Hf2Rh5Sb (hafnium rhodium antimonide) (Pbam)
functional: r2SCAN meta-GGA
plasma frequency ωp: 0.84 eV
vF,rms: 2.69 ×10⁵ m/s
resistivity–mean free path product (ρλ): 214 ×10⁻¹⁶ Ω m²
plasma frequency along the direction where it is lowest: 0.74 eV
maximum plasma frequency: 0.93 eV
ρ0λ along the best axis: 173 ×10⁻¹⁶ Ω m²

NiRhAs4 (nickel rhodium arsenide) (P2_1/c)
functional: r2SCAN meta-GGA
plasma frequency ωp: 3.22 eV
vF,rms: 4.19 ×10⁵ m/s
resistivity–mean free path product (ρλ): 21.9 ×10⁻¹⁶ Ω m²
plasma frequency along the direction where it is lowest: 2.85 eV
maximum plasma frequency: 3.60 eV
ρ0λ along the best axis: 17.6 ×10⁻¹⁶ Ω m²